Simulation summary

HSE06 hybrid DFT predicts that Y substitution for Hf at the (100) twin boundary in m-HfO2 (charge -1, one solute atom per 1.10 nm²) (remark: not checked against measurements; no finite-size charge correction) has a segregation energy at the most stable site, relative to a substitutional site in bulk HfO2 (negative = favorable segregation) of -0.07 eV.